Calculated properties

With rev-vdW-DF2, we obtain for atomic I adsorbed on Co/Si-terminated CoSi(100) precovered with 1.3 iPr-amd per nm² (1.56 nm² cell, iPr-amd: N,N'-diisopropylacetamidinate) a shortest bond from adsorbate I to surface Co of 2.65 Å and a shortest bond from adsorbate I to surface Si of 2.92 Å.
With r2SCAN, we obtain for H at an interstitial site near the interface between (1-100)-oriented 4H-SiC and its SiO2 overlayer (1.8 Å into the amorphous SiO2 from interface 2, bonded to 1 O at charge +1, bonded to 1 C at charge -1) (remark: one site in one model; the H stays a proton, with its electrons on the stack's own atoms; the same calculation in HSE06 missed its lab check) a transition level above valence band of 4H-SiC (+1/0) of 0.33 eV.
With CCSD(T)//ωB97X-D3(BJ), we obtain for SiH3⁻ formation from Nb(SiH3)F4 by gas-phase DEA with loss of neutral NbF4 (remark: not checked against measurements) a thermochemical threshold energy at 0 K of 0.44 eV.
Calculations on V_Si near the Al2O3/Si(001) interface (1.8 Å into the Si from interface 2, the lower (001) face of Si against Al2O3, at a site bonded to 4 Si) with TASK (remark: one site in one model; a nearby site is lower; a lower state of another sort isn't counted; includes a wider rearrangement of the stack; the carrier is trapped on other atoms nearby; the same calculation in HSE06 missed its lab check) yield a transition level above valence band of Si (-1/-2) of 0.95 eV.
With DLPNO-CCSD(T)/CBS//B3LYP-D4 plus ωB97M-V/SMD solvation, we obtain for the aqueous cleavage of the Si-N bond of SiF3-NHSiH3 (a cluster model of silicon nitride) by NH3 (3 further explicit waters, etchant at 1 mol/L, associative path) (remark: this method missed its lab check; the change with temperature is unreliable; ωB97M-V's Si-N barriers are far below those from measured etch rates) a log10 of the Eyring rate per bond in s⁻¹ (80 °C, 1 mol/L of etchant) of 5.7.
Calculations on the reaction In-O + H2 → In-H + H-O of one molecule with one In-O bond in amorphous In2O3 (mean over 3 typical bonds) with PBE0-D3(BJ) on r2SCAN+rVV10 geometries (remark: barely checked against measurements; a learned potential made the glass; probably about 0.2 eV too low, to judge by coupled cluster on molecules; the search is unsure in glasses with a metal; reducing the cations instead may be far more favourable) yield a transition-state energy (relative to the free gas and the empty glass) of 1.72 eV.
Calculations on the gas-phase dissociative ionization e⁻ + Cr(CO)5(NCMe) → Cr(CO)4(NCMe) + CO⁺ + 2 e⁻ (NCMe: acetonitrile) with B2GP-PLYP-D3(BJ)//ωB97X-D3(BJ) (remark: not checked against measurements) yield a thermochemical threshold energy at 0 K of 15.76 eV.
With r2SCAN+rVV10, we obtain for the band of the rock of SiH3 bonded to Ge (mixed with the rock of SiH3 bonded to Si; 2 modes per cell) at the reacting site after the step Si2H6(g) → SiH3* + SiH3* (at two bonded surface atoms (bare Si and bare Ge)) on Si(110) covered with hydrogen except at the reacting site (1.3 nm² cell) (remark: the product may have lower forms) a harmonic wavenumber of the band's lowest mode of 507 cm-1 and a harmonic wavenumber of the band's highest mode of 520 cm-1.
Calculations on near-interface Si dangling bond (back bonds: 2 Si, 1 O) in SiO2 on Si(001) (1.2 Å into the Si from interface 1, total charge 0, reaction: Si• + H2 → Si-H + H) with RPBE (remark: one path at one site in one model; the same calculation in HSE06 missed its lab check) yield a reaction energy from separated reactants to separated products of 1.11 eV.
Calculations on bilayer PbBr2 in the CdI2 structure, parallel, AbC BcA stacked (sites lettered from the bottom, anions in capitals) with r2SCAN+rVV10 yield an interlayer spacing between the facing atomic planes of 2.987 Å, an interlayer shear mode of rigid layers of 13.3 cm-1 and an interlayer breathing mode of rigid layers of 22.4 cm-1.
Calculations on O2 Si1 (space group P4_12_12) (α-cristobalite structure, in shear on (011) along [100], other stresses relaxed) with r2SCAN yield a strain normal to the plane (at 1.4% shear strain) of 0.0 %, a strain normal to the plane (at 3.5% shear strain) of 0.0 %, a strain normal to the plane (at 7% shear strain) of -0.2 %, a strain normal to the plane (at 10.5% shear strain) of -0.5 %, a strain normal to the plane (at 14% shear strain) of -0.9 % and a strain normal to the plane (at 17.5% shear strain) of -1.4 %.
With ωB97M-V/SMD//B3LYP-D4, we obtain for the transition state in the aqueous cleavage of the Hf-N bond of Hf(NH2)3-NHHf(NH2)3 (a cluster model of a nitrogen-rich nitride of Hf) by OH⁻ (3 further explicit waters, etchant at 1 mol/L, hydrolysis; at this point: Hf-N breaks) a Hf-N Wiberg bond order (bond to the leaving group) of 0.06.
With G0W0@ωB97X-D3(BJ)//ωB97X-D3(BJ), we obtain for gaseous Sn(hmds)2 (name: bis(bis(trimethylsilyl)amido)tin) (remark: not checked against measurements) a binding energy of occupied level 20 (counted from the highest, with levels of like energy grouped) of 22.4 eV, a binding energy of occupied level 21 (counted from the highest, with levels of like energy grouped) of 22.7 eV and a binding energy of occupied level 22 (counted from the highest, with levels of like energy grouped) of 24.4 eV.
With PBEsol ΔSCF on r2SCAN+rVV10 geometries, we obtain for a surface Mg atom (bonded to 5 O, and to N of the adsorbate; 0.1 Å above the adsorbate-free surface's top heavy atom; Mg-O 2.07 to 2.22 Å, Mg-adsorbate N 2.18 Å; one of 2 alike) beside intact adsorbed W(NtBu)2(NMe2)2 on bare (100) face of MgO (coverage 0.57 per nm²) (remark: its lab check passed, but had no case like this; its calibration, in a metal, may not carry over) a core-level Mg 2p3/2 binding energy (from the vacuum level of the adsorbate-free surface, calibrated to one measured line) of 53.15 eV.
Calculations on interstitial O near the interface of SiO2 on Si0.75Ge0.25(001) strained to Si (0.8 Å into the Si0.75Ge0.25 from interface 2, bonded to 2 Si at charge 0, bonded to 2 Si at charge -2) with TASK (remark: one site in one model; its rebonding leaves an atom further out short of a bond; the same calculation in HSE06 missed its lab check) yield an effective correlation energy U (charge -1) of -4.35 eV.
Calculations on the point defect Cu_Ge in Ge (at the measured lattice, charge -2, spin 1/2, about Cs symmetry, nucleus: Ge with 1 Cu at 2.35 Å and 3 Ge at 2.44 to 2.46 Å, with the most spin) with HSE06 (remark: probably depends on the cell's size; sensitive to the k-mesh) yield a net spin on the atom (in its Voronoi cell) of 0.183 electrons, a net s spin on the atom (in its PAW sphere) of 0.026 electrons and a net p spin on the atom (in its PAW sphere) of 0.095 electrons.
Calculations on N2H4* dissociation to 2 NH2* on Mo(321) pre-covered with 6.3 Br atoms/nm² (1.11 nm² cell) with rev-vdW-DF2 (remark: this method missed its lab check on clean surfaces' barriers) yield an activation barrier from the adsorbed reactant of 0.52 eV, a reverse activation barrier from the separately adsorbed products of 3.26 eV and an energy of the transition state less that on the clean surface, both relative to the gas of 0.72 eV.
Calculations on a surface Ga atom (bonded to 3 As, and to C of the adsorbate; 0.3 Å below the adsorbate-free surface's top heavy atom) beside intact adsorbed MgCp2 on bare (110) face of GaAs (coverage 0.74 per nm²) with r2SCAN+rVV10 (remark: partly dissociated, with a bond stretched by over 18%) yield a shortest bond length Ga-As of 2.44 Å, a longest bond length Ga-As of 2.46 Å and a bond length Ga-C (to the adsorbate) of 2.18 Å.
Calculations on a Ga atom (bonded to 4 O; to 5 O without the defect; 2.10 Å from the defect) at an O vacancy (charge +2; the missing O was bonded to 2 In and 2 Ga; nearest metals Ga at 2.0 Å, Ga at 2.1 Å, In at 2.6 Å, In at 2.7 Å and In at 3.6 Å) in indium gallium oxide (amorphous, 3 In per 1 Ga) with LAK on r2SCAN geometries (remark: such values missed their lab check; a learned potential made the glass) yield a quadrupole coupling C_Q of ⁷¹Ga of -14.7 MHz.
Calculations on the reaction Si-O + H2S → Si-SH + H-O of one molecule with one Si-O bond in BPSG oxide with atomic ratios B/Si = 3/14 and P/Si = 2/14 (simulation cell Si28B6P4O75) (at one 1.66 Å bond picked for a low transition state, with the attacked Si bonded to 4 O, and the leaving O to 1 P and 1 Si at an angle of 123° to the bond, with the molecule beside it, before it reacts) with r2SCAN+rVV10 (remark: the glass is a bond-switching model; other bonds change too) yield a distance from the attacked Si to the leaving O of 1.66 Å, a distance from the attacked Si to the molecule's S of 3.80 Å, a distance from the molecule's S to the transferred H of 1.34 Å and a distance from the leaving O to the transferred H of 3.32 Å.
Calculations on an O atom (bonded to 2 Ga and 1 Zn; 2.49 Å from the defect) at interstitial H (charge -1; as a hydroxyl; nearest metals Ga at 2.3 Å, Zn at 2.4 Å, Ga at 2.6 Å, Ga at 3.1 Å and Zn at 3.2 Å) in gallium zinc oxide (amorphous, 5 Ga per 1 Zn) with r2SCAN (remark: such values missed their lab check; a learned potential made the glass; metals trap two of the electrons) yield a quadrupole coupling C_Q of ¹⁷O of -2.29 MHz and a field-gradient asymmetry η of 0.83.
With r2SCAN-D4/SMD//B3LYP-D4, we obtain for the aqueous cleavage of the Si-O bond of Si(OH)2-O in the ring Si(OH)2O(SiH2O) (a cluster model of strained SiO2) by OH⁻ with N(CH3)4⁺ (3 further explicit waters, etchant at 1 mol/L, its parts already together, associative path) (remark: this method missed its lab check) a Gibbs energy barrier at 25 °C (largest rise from the reactants or any minimum reached first) of 30.0 kJ/mol and a log10 of the Eyring rate per bond in s⁻¹ (25 °C, 1 mol/L of preassociated etchant) of 7.5.
Calculations on the reaction Ga* + Hacac(g) → Ga(acac)* + H* (on O) at a top Ga atom (originally bonded to 3 O) on clean β-Ga2O3(010) (1.37 nm² cell) with ωB97M-V//r2SCAN+rVV10 (remark: not checked against measurements; the surface is metastable, as it has a lower form) yield a reaction energy of the ligand's uptake of -3.91 eV.
Calculations on TaH(NH3)Cp2 adsorbed on N-terminated ε-TaN(10-11) with RPBE//rev-vdW-DF2 (remark: the same calculation in rev-vdW-DF2 missed its lab check; an adsorbate's ring lies on the surface, and has nearly left its metal) yield a formation energy (against Ta(s), CH4(g), NH3(g) and H2(g)) of 11.31 eV.